Simulation summary

a shorted capacitor of polar (Pca21) Hf0.5Zr0.5O2 (001) between Mo(110) electrodes, 8 cation planes thick, ordered alloy, bcc Mo strained to fit the film, abrupt single-domain model, polarization counted from cubic fluorite, with Nb in place of all the outermost cations and 1/2 O added for each outermost cation at its top interface; RPBE on r²SCAN+rVV10 geometries (remark: not checked against measurements); average electron barrier of the two contacts, poled up minus poled down -0.11 eV; energy of the up-polarized state relative to the down-polarized state -0.51 J/m^2
a shorted capacitor of tetragonal (P4mm) BaTiO3 (001) between Ir(001) electrodes, 16 cation planes thick, ending in TiO2 below and BaO above, fcc Ir strained to fit the film, abrupt single-domain model; PBEsol on r²SCAN+rVV10 geometries (remark: not checked against measurements; carriers spilled into the film in r2SCAN+rVV10, so barriers and fields reflect a pinned band edge, not the interface); average electron barrier of the two contacts, poled up minus poled down 0.71 eV
a shorted capacitor of polar (Pca21) Hf0.5Zr0.5O2 (001) between W(110) electrodes, 8 cation planes thick, ordered alloy, bcc W strained to fit the film, abrupt single-domain model, polarization counted from cubic fluorite, with 1/2 O added for each outermost cation at its top interface; r²SCAN+rVV10 (remark: not checked against measurements); average electron barrier of the two contacts, poled up minus poled down -0.34 eV; energy of the up-polarized state relative to the down-polarized state -0.07 J/m^2; top-electrode bias that makes the up and down polarization states degenerate, to first order 0.06 V
short-circuited Ru(0001)/Hf0.5Zr0.5O2(111)/Ru(0001) capacitor with a polar Pca2_1 film, 6 cation planes thick, ordered alloy, hcp Ru strained to fit the film, abrupt single-domain model, polarization counted from cubic fluorite, with Al in place of all the outermost cations and 1/2 O removed for each outermost cation at its top interface; r²SCAN+rVV10 (remark: not checked against measurements); average electron barrier of the two contacts, poled up minus poled down -0.16 eV; energy of the up-polarized state relative to the down-polarized state -0.12 J/m^2; top-electrode bias that makes the up and down polarization states degenerate, to first order 0.19 V
short-circuited TiN(111)/Hf0.5Zr0.5O2(001)/TiN(111) capacitor with a polar Pca2_1 film and Ti-terminated electrodes, 8 cation planes thick, ordered alloy, rock-salt TiN strained to fit the film, abrupt single-domain model, polarization counted from cubic fluorite, with 1/2 O removed for each outermost cation at its top interface; RPBE on r²SCAN+rVV10 geometries (remark: not checked against measurements); average electron barrier of the two contacts, poled up minus poled down -0.03 eV; energy of the up-polarized state relative to the down-polarized state -0.02 J/m^2
wurtzite Al0.67Sc0.33N(0001) film sandwiched between two Al(111) electrodes under short-circuit boundary conditions, 8 cation planes thick, ordered alloy with zigzag chains of the rarer cation, fcc Al strained to fit the film, abrupt single-domain model, with 1/3 F added for each outermost cation at its top interface; PBEsol on r²SCAN+rVV10 geometries (remark: not checked against measurements; an electrode reconstructed); average electron barrier of the two contacts, poled up minus poled down -0.55 eV; energy of the up-polarized state relative to the down-polarized state -0.24 J/m^2
short-circuited Pt(001)/PbTiO3(001)/Pt(001) capacitor with a tetragonal P4mm film, 17 cation planes thick, ending in TiO2, fcc Pt strained to fit the film, abrupt single-domain model, with Hf in place of all the outermost cations at its top interface; RPBE on r²SCAN+rVV10 geometries (remark: not checked against measurements); average electron barrier of the two contacts, poled up minus poled down 0.78 eV; energy of the up-polarized state relative to the down-polarized state -1.43 J/m^2
short-circuited capacitor of tetragonal P4mm KNbO3(001) with TiC(001) electrodes, 16 cation planes thick, ending in NbO2 below and KO above, rock-salt TiC strained to fit the film, abrupt single-domain model; LDA on r²SCAN+rVV10 geometries (remark: not checked against measurements; the electrode is strained by up to 8.1%; sensitive to the k-mesh; carriers spilled into the film in r2SCAN+rVV10, so barriers and fields reflect a pinned band edge, not the interface); average electron barrier of the two contacts, poled up minus poled down -0.05 eV
a shorted capacitor of tetragonal (P4mm) BaTiO3 (001) between RuO2-ended SrRuO3(001) electrodes, 17 cation planes thick, ending in BaO, cubic perovskite SrRuO3 strained to fit the film, abrupt single-domain model, with Ca in place of all the outermost cations at its top interface; r²SCAN+rVV10 (remark: not checked against measurements; sensitive to spin; a band edge is near the Fermi level in r2SCAN+rVV10, so carriers may spill into the film); average electron barrier of the two contacts, poled up minus poled down 0.05 eV
FE BaTiO3 (tetragonal, P4mm, (001) orientation) between the Ru-terminated faces of two RuAl(001) electrodes shorted together, 16 cation planes thick, ending in TiO2 below and BaO above, CsCl-type RuAl strained to fit the film, abrupt single-domain model; LDA on r²SCAN+rVV10 geometries (remark: not checked against measurements; the electrode is strained by up to 5.9%; carriers spilled into the film in r2SCAN+rVV10, so barriers and fields reflect a pinned band edge, not the interface); average electron barrier of the two contacts, poled up minus poled down 0.24 eV